Simulation summary

With r²SCAN, we obtain for the (11-23) surface of CrB2 (R-3m) a surface formation energy of 2.49 J m-2. With r²SCAN, we obtain for triclinic Zr₂₄IrO₄₇ (zirconium iridium oxide) (P1) a compression modulus of 208 GPa. Calculations on HfZr2Ni2 (C2/m) with r²SCAN yield a compression modulus of 130 GPa. Calculations on orthorhombic YB₂C₂ (Pbam) with r²SCAN yield a formation enthalpy of -0.50 eV per atom.